DFT results

Formula & System & Theory & Remark & Electronic adsorption energy ΔE$_{ads}$, exothermic negative [eV] \\
\hline
trimethyl(pyrrolidino)silane adsorbed on bare Cu2O(111) & coverage 0.81 per nm², intact & rev-vdW-DF2//r²SCAN+rVV10 & not checked against measurements & -1.34 \\